Task: estimate the r2SCAN result for S substituting for Hf at the I2 intrinsic stacking fault on (0001) in Hf in P63/mmc, hexagonal (remark: the defect leaves one of the sites that were tried).
Answer: d_min(S–X) at the site nearest the fault plane, X = any neighboring atom 2.49 Å, nearest-neighbor distance of S far from the fault 2.658 Å and relaxation volume far from the fault -7.0 Å^3